DFT results

According to B3LYP-D4/C-PCM with no outer waters, MoO₂F₂(OH)₂³⁻ (aq) (distorted octahedral, S = 1/2) has a d_min(Mo–F) of 2.078 Å, a max. Mo-F bond distance of 2.167 Å, a shortest bond length from Mo to oxo of 1.768 Å, a longest bond length from Mo to oxo of 1.796 Å, a shortest Mo–OH bond length of 2.058 Å and a maximum Mo–O bond length to a hydroxide ligand of 2.163 Å.
At the B3LYP-D4/C-PCM with no outer waters level, [MoF₇]⁻(aq) (capped octahedral, singlet) shows a d_min(Mo–F) of 1.881 Å and a max. Mo-F bond distance of 1.912 Å.
At the B3LYP-D4/C-PCM with no outer waters level, [MoO₂F₃(H₂O)]⁻(aq) (distorted octahedral structure, 2S + 1 = 1) shows a d_min(Mo–F) of 1.930 Å, a max. Mo-F bond distance of 1.995 Å, a shortest bond length from Mo to oxo of 1.699 Å, a longest bond length from Mo to oxo of 1.713 Å and a Mo–O(water) bond distance of 2.424 Å.